{"formula": "Li2FeCoO4", "sg": "#44", "xc": "PET-OMat-S (machine-learned potential)", "volume [Å³ per atom]": 8.6}
{"formula": "TiIr2Cu", "sg": "P4/mmm", "case": "Ni substituting for Cu, 1 in 8", "xc": "r2SCAN meta-GGA", "density of states within about 0.4 eV of the Fermi level [states/eV per atom]": 0.711}
{"formula": "Sr2Sb", "sg": "#139", "case": "(100)-oriented surface, 12.4-Å-thick slab", "xc": "WC", "work function [eV]": 1.68}
{"formula": "Ru3Rh2CoAl6", "sg": "#71", "case": "(001)-oriented surface, 6.3-Å-thick slab", "xc": "N12", "remark": "doubtful: it includes the strain energy of another functional's geometry", "surface energy [J/m²]": 2.47}